DFT results

* WSe2 (2H polytype, P63/mmc) containing 6.7×10²⁰ Fe atoms per cm³ on 4.17% of its W lattice sites, bulk layered crystal, periodic array of neutral dopants, at the pristine r2SCAN+rVV10 lattice, dopant on a -6m2 site, spin-orbit coupling not included: r2SCAN on r2SCAN+rVV10 geometries (remark: not checked against measurements; another form is close in energy, and other methods may prefer it; the valence band edge is ill-defined) computed centroid of the lowest majority-spin in-gap impurity band above the VBM 0.11 eV, computed onset of the lowest majority-spin impurity band in the gap relative to E_VBM 0.03 eV, computed top of the lowest impurity band in the majority-spin channel in the band gap, measured from the valence band maximum 0.14 eV, filling fraction of the lowest in-gap impurity band in the majority spin channel 100 %, Fe site-projected fraction of the lowest majority-channel impurity band in the gap 24 %, Fe neighbor projection of the lowest majority-spin in-gap impurity band 57 %